crystal  symmetry  case  method  remark  reduction of the lattice thermal conductivity at 300 K [%]  added thermal resistivity at 300 K [m K/kW]
zinc-blende BP  F-43m  interstitial Mg, charge +2, no free-carrier scattering, 1e20 defects/cm³  PBEsol (partly with r²SCAN force constants) + T-matrix and Boltzmann transport  the same calculation in r2SCAN missed its lab check on dopants that give free carriers; from a small supercell, whose images affect the defect strongly  51  2.1
alpha-BeO  -  point defect Zn<sub>Be</sub>, neutral, 1e20 defects/cm³, averaged over directions  r²SCAN + T-matrix and Boltzmann transport  this method missed its lab check  52  3.0
zinc-blende InP  F-43m  Sb on In's site, charge +1, 1 unpaired electron, no free-carrier scattering, 1e20 defects/cm³  PBEsol (partly with r²SCAN force constants) + T-matrix and Boltzmann transport  the same calculation in r2SCAN missed its lab check on dopants that give free carriers; the defect's scattering is probably a little low; leaves out scattering by the defect's spin or reorientation; from a small supercell, whose images affect the defect strongly  60  30
4H-SiC  P6<sub>3</sub>mc  point defect Hf<sub>C</sub>, 4H polytype, hexagonal (h) C site, charge +2, Hf relaxed off the site, like an interstitial beside a vacancy, no free-carrier scattering, 1e20 defects/cm³, averaged over directions  PBEsol (partly with r²SCAN force constants) + T-matrix and Boltzmann transport  the same calculation in r2SCAN missed its lab check on dopants that give free carriers; the defect's scattering is probably a little low; from a small supercell, whose images affect the defect strongly  79  9.0